First-principles data

* diamond (C), vanadium on a lattice site, electrically neutral, paramagnetic with 1 unpaired e⁻: r2SCAN (remark: rough, as its electronic state depends on the k-points) smallest eigenvalue of the on-site force-constant matrix of V 33.3 eV/Å², on-site force constant of V along the intermediate principal axis 34.7 eV/Å², on-site IFC of V (stiffest axis) 39.4 eV/Å²
* alpha-Ge, vanadium on a lattice site, -1 charge state with 2 unpaired e⁻: r2SCAN onsite force constant Φ_ii of the vanadium atom along any direction 12.0 eV/Å²